Computed values

Formula, Symmetry, System, Functional, Remark, Distance H···O (to the nearest acceptor that the O-H faces) [Å], Distance O···O (to the nearest acceptor that the O-H faces) [Å], Angle O-H···O (to the nearest acceptor that the O-H faces) [degrees]
beta-Ga2O3, C2/m, "Li on Ga's site next to interstitial H, charge +1, at a 4-fold site of Ga, Cs symmetry, atom: the defect's H, with 1 O as neighbours", r2SCAN, further local modes may be missing, 2.26, 3.05, 138